| Formula | Space group | System | Theory | Result | measured |
|---|---|---|---|---|---|
| cubic perovskite CsCdF3 | Pm-3m | - | SevenNet-0 (machine-learned potential) | lowest ω_opt(Γ) (< 0 if imaginary) 70.38 cm⁻¹ | - |
| CuAu-ordered InGaSb2 | P-4m2, tetragonal | - | PET-MAD-S 1.6 (machine-learned potential) | lowest ω_opt(Γ) (< 0 if imaginary) 51.05 cm⁻¹ | - |
| CsYOS | Pmm2, orthorhombic | - | MACE-MPA-0 (machine-learned potential) | lowest ω_opt(Γ) (< 0 if imaginary) 47.68 cm⁻¹ | - |
| SiGe | Pmma, orthorhombic | under biaxial strain of +1.2% in the (100) plane | DFT-PBEsol | lowest ω_opt(Γ) (< 0 if imaginary) 96.57 cm⁻¹ | - |
| SbTaO4 | Cmmm | - | DFT-PBEsol | lowest ω_opt(Γ) (< 0 if imaginary) -178.7 cm⁻¹ | - |
| Mo4CP2 | P-62m | - | SevenNet-l3i5 (machine-learned potential) | lowest ω_opt(Γ) (< 0 if imaginary) 22.03 cm⁻¹ | - |
| PtInSn | F-43m, cubic | - | DFT-PBEsol | lowest ω_opt(Γ) (< 0 if imaginary) 136.1 cm⁻¹ | - |
| Na2CdSiO4 | C2221, orthorhombic | - | MACE-MPA-0 (machine-learned potential) | lowest ω_opt(Γ) (< 0 if imaginary) 46.20 cm⁻¹ | - |
| InGaAl2Sb4 | Pmm2, orthorhombic | pressurized to 2 GPa | DFT-PBEsol | lowest ω_opt(Γ) (< 0 if imaginary) 36.54 cm⁻¹ | - |
| Mg2AsF | R3m, rhombohedral | - | PET-MAD-S 1.6 (machine-learned potential) | lowest ω_opt(Γ) (< 0 if imaginary) -155.4 cm⁻¹ | - |
| Ir2NiCuAl4 | Cmmm | - | DFT (LDA) | lowest ω_opt(Γ) (< 0 if imaginary) 82.25 cm⁻¹ | - |
| hexagonal PtPb | - | - | MACE-MPA-0 (machine-learned potential) | lowest ω_opt(Γ) (< 0 if imaginary) 66.49 cm⁻¹ | - |
| trigonal Te | - | [1-100] axis strained uniaxially by +2.25% | PET-OMAD-S (machine-learned potential) | lowest ω_opt(Γ) (< 0 if imaginary) 65.63 cm⁻¹ | - |
| α-Bi2Se3 | - | pressurized to 3 GPa | PBE+D3(BJ) | lowest ω_opt(Γ) (< 0 if imaginary) 48.93 cm⁻¹ | - |
| MgCdZn2Te4 | P3m1 | - | DFT-PBE | lowest ω_opt(Γ) (< 0 if imaginary) 25.56 cm⁻¹ | - |
| PbSi7C8 | P3m1, trigonal | - | DFT-r2SCAN | lowest ω_opt(Γ) (< 0 if imaginary) 63.75 cm⁻¹ | - |
| TaVC2 | P-6m2, hexagonal | - | PET-OMat-S (machine-learned potential) | lowest ω_opt(Γ) (< 0 if imaginary) 222.2 cm⁻¹ | - |
| Ca3Ag3P2Sb | P-6, hexagonal | - | DFT-PBE | lowest ω_opt(Γ) (< 0 if imaginary) 60.78 cm⁻¹ | - |
| PbCdSeTe | R3m, rhombohedral | pressurized to 6 GPa | PET-OMat-S (machine-learned potential) | lowest ω_opt(Γ) (< 0 if imaginary) 71.90 cm⁻¹ | - |
| Mg8S5Se3 | P3m1, trigonal | - | DFT-r2SCAN | lowest ω_opt(Γ) (< 0 if imaginary) 29.30 cm⁻¹; direction-averaged optical dielectric constant 3.953; long-wavelength index of refraction (isotropic average) 1.988; linear birefringence (e-ray index minus o-ray index) 0.003 | - |
| NaLiC2 | Imm2, orthorhombic | under biaxial strain of +1% in the (010) plane | DFT-PBE | lowest ω_opt(Γ) (< 0 if imaginary) 172.3 cm⁻¹ | - |
| LaBeSbO | P4/nmm, tetragonal | - | MACE-MPA-0 (machine-learned potential) | lowest ω_opt(Γ) (< 0 if imaginary) 62.51 cm⁻¹ | - |
| WO3 | Pm-3m | +2.4% biaxial strain in the (001) plane | DFT-PBEsol | lowest ω_opt(Γ) (< 0 if imaginary) -366.9 cm⁻¹ | - |
| YAl2N3 | P3m1 | - | DFT-r2SCAN | lowest ω_opt(Γ) (< 0 if imaginary) 81.53 cm⁻¹; direction-averaged optical dielectric constant 5.514 | - |
| Mg2CdZn2S5 | R3m, rhombohedral | - | MACE-MPA-0 (machine-learned potential) | lowest ω_opt(Γ) (< 0 if imaginary) 34.77 cm⁻¹ | - |
| GaSbN2 | P3m1, trigonal | pressurized to 0.5 GPa | vdW-DF2 | lowest ω_opt(Γ) (< 0 if imaginary) 64.36 cm⁻¹ | - |
| AgInS2 | I4/mcm, tetragonal | - | DFT-r2SCAN | lowest ω_opt(Γ) (< 0 if imaginary) -63.30 cm⁻¹ | - |
| GeTiSe4 | Cmmm | - | SevenNet-0 (machine-learned potential) | lowest ω_opt(Γ) (< 0 if imaginary) -71.54 cm⁻¹ | - |
| tetragonal PbTiO3 | P4mm | - | DFT-r2SCAN | lowest ω_opt(Γ) (< 0 if imaginary) 98.98 cm⁻¹; direction-averaged optical dielectric constant 5.937; long-wavelength index of refraction (isotropic average) 2.437; linear birefringence (e-ray index minus o-ray index) -0.064 | electronic permittivity = 6.25, refractive index = 2.75 (tetragonal, at 589 nm) |
| Rb2AgInF6 | Fm-3m, cubic | - | DFT-PBEsol | lowest ω_opt(Γ) (< 0 if imaginary) -71.47 cm⁻¹; direction-averaged optical dielectric constant 2.579; long-wavelength index of refraction (isotropic average) 1.606; linear birefringence (e-ray index minus o-ray index) 0.000 | - |
| CoCuAl | Pmmm, orthorhombic | - | MACE-MPA-0 (machine-learned potential) | lowest ω_opt(Γ) (< 0 if imaginary) -106.6 cm⁻¹ | - |
| La2FeTiO6 | Fm-3m | - | DFT-PBEsol | lowest ω_opt(Γ) (< 0 if imaginary) -221.0 cm⁻¹ | - |